Simulation summary

| compound | symmetry | method | result |
|---|---|---|---|
| Mn$_2$La$_2$Se$_5$ | #46 | r2SCAN+rVV10 | energy of formation -1.62 eV per atom |
| C$_{10}$H$_{15}$NO$_2$ | #2 | r2SCAN+rVV10 shifted to the HSE06 gap | refractive index at long wavelengths 1.70; electronic permittivity 2.89; refractive index at 589 nm 1.75; birefringence at long wavelengths 0.268; birefringence at 589 nm 0.347; Abbe number 17 |
| PuPS$_4$ | #2 | r2SCAN+rVV10 | hole mass within layers 17 m_e; hole density of states mass 11 m_e; effective density of valence states at 300 K 9.3e+20 per cm³; distance to the next valence band of its spin 0.01 eV; distance to the valence top of the other spin 1.05 eV |
| AuZn8Ga2 | C2/m | DFT (r2SCAN) | permittivity at 633 nm (ε1) -23; permittivity at 633 nm (ε2) 31 |